First-principles data

We ran DFT-HSE06 on Rh substituting for Ga in monoclinic InGaZnO₄ (indium gallium zinc oxide) in P2/m (Ga and Zn ordered in rows, charge +1, spin 1/2, about Cs symmetry, nucleus: Rh with 5 O at 1.86 to 2.05 Å, part of the defect and with the most spin) (remark: transition-metal guests' couplings missed their lab check; the orbital term is left out, and may be large) and found that its isotropic ¹⁰³Rh hyperfine coupling a is 48.5 MHz and its axial ¹⁰³Rh hyperfine coupling b (A∥ = a + 2b) is 24.7 MHz.